DFT results

Task: estimate the rev-vdW-DF2//r²SCAN+rVV10 result for the reaction MoF6 → MoF5* + F* at a full inhibitor layer of (dimethylamino)trimethylsilane (bound by SiMe3(NMe2) → SiC5H14N* + ½ H2; 2.0 per nm²) on W (110), bare (A = 1.48 nm² per cell) (remark: not checked against measurements; an unconfirmed saddle; the inhibitors move aside, over an unknown barrier).
Answer: ΔE‡ relative to the separated reactants -2.91 eV and transition-state energy difference between the inhibited and uninhibited surfaces (inhibited − uninhibited, each at its best site) -0.30 eV

Q: What does r²SCAN+rVV10 give for the reaction O-H* + MoO2Cl2 → O-MoO2Cl* + HCl at a full inhibitor layer of aniline (bound by aniline + NH2* → C6H6N* + NH3; 3.8 per nm²), less one molecule per cell, on aminated monoclinic HfO2(001), with 3.8 bridging NH2 and 3.8 bridging OH per nm² (1.06 nm² cell) (remark: not checked against measurements; the slab has a lower form)?
A: The ΔE, separated reactants → separated products is -0.66 eV.

Task: estimate the transition-state theory on rev-vdW-DF2//r²SCAN+rVV10 result for the reaction O-H* + Hf(NEtMe)4 → O-Hf(NEtMe)3* + HNEtMe (Hf(NEtMe)4 = tetrakis(ethylmethylamido)hafnium) on disordered RuO2 layer on Ru(0001), with 3.8 OH per nm² (a model of ruthenium's native oxide) (1.57 nm² cell, gas at 10 Pa) (remark: this method missed its lab check on sticking probabilities; a lower path may exist; a lower, reacted state exists; a structure isn't fully relaxed; assumes that the by-product leaves before the product settles; includes a change of the surface's moments; includes a rearrangement of the surface; its electronic state is in doubt; one patch of a glass that a learned potential made; with estimated vibrations).
Answer: log10 of forward reaction events per site per second at 250 °C, disregarding the reverse reaction 4.1

Task: estimate the transition-state theory on optB88-vdW//r²SCAN+rVV10 result for the reaction HfCpCl3 → Hf(C5H5)Cl2* + Cl* (HfCpCl3 = trichloro(cyclopentadienyl)hafnium) at a full inhibitor layer of acetic acid (bound by AcOH → C2H3O2* + ½ H2; 6.7 per nm²) on Cu (111), bare (cell footprint 1.48 nm², gas pressure set to 10 Pa) (remark: not checked against measurements; an unconfirmed saddle; the inhibitors move aside, over an unknown barrier; the product can fall back, so it assumes a further step that takes 1 s; with estimated vibrations).
Answer: lg(r_net / s⁻¹) per site, competing pathways excluded, T = 150 °C -6.4, lg(r_net / s⁻¹) per site, competing pathways excluded, T = 250 °C -5.7 and lg(r_net / s⁻¹) per site, competing pathways excluded, T = 350 °C -6.8

Task: estimate the optB88-vdW//r²SCAN+rVV10 result for MoCl5 adsorbed on a full inhibitor layer of isopropanol (bound by iPrOH → C3H7O* + ½ H2; 5.0 per nm²) on bare TiN(100) (1.78 nm² cell) (remark: not checked against measurements; the adsorbed precursor is ionized, so this holds only at about one per cell).
Answer: energy change on adsorption of the intact molecule (negative if bound) -1.99 eV

Q: What does transition-state theory on r²SCAN+rVV10 give for the reaction NH2* + APTES → C9H22NO3Si* + NH3 (APTES = (3-aminopropyl)triethoxysilane) on amorphous Si3N4 with 4.3 NH2 and 4.3 NH per nm² (1.16 nm² cell, gas at 10 Pa) (remark: this method missed its lab check on sticking probabilities; a higher saddle may lie on the way; crowded by its periodic images; its edge-sharing tetrahedra may be unusually reactive; one patch of a glass that a learned potential made; the slab has a lower form)?
A: The lg(A/s⁻¹) for the forward reaction of the adsorbed reactant, T = 250 °C is 12.6 and the common logarithm of the forward reaction rate coefficient (per second, from the adsorbed state) at 250 °C is -3.6.

Q: What does transition-state theory on rev-vdW-DF2//r²SCAN+rVV10 give for the reaction MoCl5 → MoCl4* + Cl* at a full inhibitor layer of (dimethylamino)dimethyl(octyl)silane (bound by SiMe2(nOct)(NMe2) → SiC12H28N* + ½ H2; 2.6 per nm²) on Mo (110), bare (cell footprint 1.54 nm², gas pressure set to 10 Pa) (remark: not checked against measurements; each molecule is taken to wait as the bound ion; from a constrained structure, not a true saddle; the adsorbed precursor is ionized, so this holds only at about one per cell; with estimated vibrations)?
A: The Arrhenius activation energy for reaction from the adsorbed state (400 °C) is 1.60 eV, the common logarithm of the forward reaction rate coefficient (per second, from the adsorbed state) at 400 °C is 0.0 and the log10 of forward reaction events per site per second at 400 °C, disregarding the reverse reaction is 0.0.

Q: What does rev-vdW-DF2//r²SCAN+rVV10 give for the reaction O-H* + SiH2I2 → O-SiH2I* + HI at a full inhibitor layer of (dimethylamino)trimethylsilane (bound by SiMe3(NMe2) + H* → SiC3H9* + C2H7N; 2.8 per nm²), less one molecule per cell, on a-SiO2 with a surface OH coverage of 4.1 per nm² (A = 1.45 nm² per cell) (remark: not checked against measurements; one patch of a glass that a learned potential made; the slab has a lower form)?
A: The energy of the adsorbed products relative to the separated reactants is -0.32 eV and the ΔE, separated reactants → separated products is -0.20 eV.

Task: estimate the transition-state theory on ωB97M-V//r²SCAN+rVV10 result for HfCl4 adsorbed on (3 OH + 1 H2O) per 4 top Ga atoms on GaN(0001) (cell footprint 1.05 nm², gas pressure set to 10 Pa) (remark: not checked against measurements; includes a surface proton's move; the polar slab has an unscreened field; the slab has a lower form).
Answer: log10(equilibrium coverage) of the molecularly adsorbed species at 250 °C, as a fraction of sites and with reactions neglected 0.0

Q: What does r²SCAN+rVV10 give for an inhibitor layer of aniline (bound by aniline → C6H6N* + ½ H2) on bare Ru(10-10) (0.92 nm² cell) (remark: this method missed its lab check on layers' densities and losses; this form may be reached only by further steps)?
A: The saturated surface coverage, with filling stopped when sites run out or the energy gain per further molecule is more than 2.0 eV below that of the first is 3.3 molecules per nm².

Q: What does r²SCAN+rVV10 give for the reaction MoCl5 → MoCl5* (in which the surface's Si-Ge bond parts) on 2×1 reconstruction of the Si0.5Ge0.5 (100) surface terminated with one hydrogen per dimerized atom (A = 1.22 nm² per cell) (remark: not checked against measurements; one random arrangement of the alloy; other bonds change too)?
A: The energy of the adsorbed products relative to the separated reactants is -0.54 eV.

Task: estimate the r²SCAN+rVV10 result for the reaction Mo(CO)6 → Mo(CO)5* + CO on Si(100)-(2×1), with one NH2 and one H on each dimer, and every NH2 on the same side of the row (1.18 nm² cell).
Answer: bond distance of the new Mo-N bond in the final state 2.35 angstrom